Calculated properties

crystal  symmetry  theory  remark  ΔH_mix relative to LiNbO3 (R3c) and NaNbO3 (R3c) [meV/atom]
rhombohedral NaLi3Nb4O12  R3, No. 146  rSCAN  doubtful: it includes the strain energy of another functional's geometry  14.18